Calculated properties

Crystal, Space group, Theory, Result
AcMgZn₂In, No. 119, r²SCAN, mean Ac Bader volume 28.2 Å³; mean Mg Bader volume 8.3 Å³; mean Zn Bader volume 25.9 Å³; mean In Bader volume 30.3 Å³
B2 ScPt, Pm-3m, r²SCAN, mean Sc Bader volume 10.1 Å³; mean Pt Bader volume 25.4 Å³
rhombohedral Ca3SiO5, R3m, r²SCAN, mean Ca Bader volume 12.4 Å³; mean Si Bader volume 2.8 Å³; mean O Bader volume 16.5 Å³
La₃AuZn, No. 63, r²SCAN, mean La Bader volume 28.2 Å³; mean Au Bader volume 33.6 Å³; mean Zn Bader volume 27.6 Å³
CsCoMnCl₆, No. 5, r2SCAN+U+rVV10, mean Cs Bader volume 38.6 Å³; mean Co Bader volume 10.5 Å³; mean Mn Bader volume 9.5 Å³; mean Cl Bader volume 30.0 Å³
C4H4N6O5, P21/c, r2SCAN+rVV10, mean C Bader volume 6.4 Å³; mean H Bader volume 2.4 Å³; mean O Bader volume 15.1 Å³; mean N Bader volume 11.1 Å³
Pt5AlSb, P4/mmm, r²SCAN, mean Pt Bader volume 18.9 Å³; mean Al Bader volume 5.1 Å³; mean Sb Bader volume 17.0 Å³
ScNbNi₄Al₂, No. 123, r²SCAN, mean Sc Bader volume 9.9 Å³; mean Nb Bader volume 13.1 Å³; mean Ni Bader volume 16.7 Å³; mean Al Bader volume 8.8 Å³
Mg2Ir2Zn, Immm, r²SCAN, mean Mg Bader volume 6.0 Å³; mean Ir Bader volume 28.9 Å³; mean Zn Bader volume 14.7 Å³
Ba₃Cu₂Ag₄, No. 12, r²SCAN, mean Ba Bader volume 28.7 Å³; mean Cu Bader volume 24.1 Å³; mean Ag Bader volume 29.7 Å³
In₃AsO₇, No. 20, r²SCAN, mean In Bader volume 11.6 Å³; mean As Bader volume 5.8 Å³; mean O Bader volume 12.0 Å³
NbMnRuIr, No. 216, r²SCAN, mean Nb Bader volume 12.2 Å³; mean Mn Bader volume 10.4 Å³; mean Ru Bader volume 17.2 Å³; mean Ir Bader volume 20.4 Å³
HfTi₅In₄, No. 123, r²SCAN, mean Hf Bader volume 20.6 Å³; mean Ti Bader volume 14.9 Å³; mean In Bader volume 24.8 Å³
Y₃Rh₂Ge₂, No. 57, r²SCAN, mean Y Bader volume 16.2 Å³; mean Rh Bader volume 23.5 Å³; mean Ge Bader volume 24.2 Å³
Ba₂GaAl₂, No. 12, r²SCAN, mean Ba Bader volume 32.0 Å³; mean Ga Bader volume 36.8 Å³; mean Al Bader volume 31.3 Å³
VO₂F, No. 19, r²SCAN, mean V Bader volume 7.1 Å³; mean O Bader volume 15.1 Å³; mean F Bader volume 16.6 Å³
C₄H₅IN₄O₂, No. 2, r2SCAN+rVV10, mean C Bader volume 8.8 Å³; mean H Bader volume 6.3 Å³; mean O Bader volume 15.8 Å³; mean N Bader volume 10.6 Å³; mean I Bader volume 42.0 Å³
Hf₂Ti₄In₂C, No. 71, r²SCAN, mean Hf Bader volume 18.5 Å³; mean Ti Bader volume 13.1 Å³; mean In Bader volume 27.8 Å³; mean C Bader volume 14.1 Å³
CaPt₂In₇, No. 139, r²SCAN, mean Ca Bader volume 14.1 Å³; mean Pt Bader volume 25.8 Å³; mean In Bader volume 23.7 Å³
NaPb2ScO6, R3, r²SCAN, mean Na Bader volume 7.9 Å³; mean Pb Bader volume 14.6 Å³; mean Sc Bader volume 8.7 Å³; mean O Bader volume 14.5 Å³
Mg₂In₃Bi₄, No. 12, r2SCAN+rVV10, mean Mg Bader volume 8.8 Å³; mean In Bader volume 27.7 Å³; mean Bi Bader volume 39.5 Å³
Sr3BN3, P4/mmm, r²SCAN, mean Sr Bader volume 18.5 Å³; mean B Bader volume 3.9 Å³; mean N Bader volume 21.1 Å³
LuRh₂ Laves phase, -, r²SCAN, mean Lu Bader volume 14.1 Å³; mean Rh Bader volume 18.4 Å³
Rb3IO4, Imm2, r²SCAN, mean Rb Bader volume 27.0 Å³; mean I Bader volume 21.4 Å³; mean O Bader volume 18.0 Å³
C₆H₄B₂O₄, No. 61, r2SCAN+rVV10, mean C Bader volume 9.6 Å³; mean H Bader volume 9.2 Å³; mean B Bader volume 2.3 Å³; mean O Bader volume 14.7 Å³
CoGaGe, Pnma, r²SCAN, mean Co Bader volume 12.0 Å³; mean Ga Bader volume 14.2 Å³; mean Ge Bader volume 16.9 Å³
SiSe, No. 74, r2SCAN+rVV10, mean Si Bader volume 14.5 Å³; mean Se Bader volume 37.4 Å³
CaCoB₄, No. 55, r²SCAN, mean Ca Bader volume 10.4 Å³; mean Co Bader volume 10.0 Å³; mean B Bader volume 8.9 Å³
Sr2IrIn6, P-3m1, r²SCAN, mean Sr Bader volume 20.2 Å³; mean Ir Bader volume 27.9 Å³; mean In Bader volume 27.4 Å³
Pd(NO₃)₂, No. 14, r2SCAN+rVV10, mean Pd Bader volume 16.5 Å³; mean N Bader volume 5.5 Å³; mean O Bader volume 12.8 Å³
La₂RhAu₃Zn₄, No. 115, r²SCAN, mean La Bader volume 22.2 Å³; mean Rh Bader volume 20.7 Å³; mean Au Bader volume 25.4 Å³; mean Zn Bader volume 14.7 Å³
Ca₈NiIn₂, No. 12, r²SCAN, mean Ca Bader volume 18.9 Å³; mean Ni Bader volume 61.6 Å³; mean In Bader volume 66.8 Å³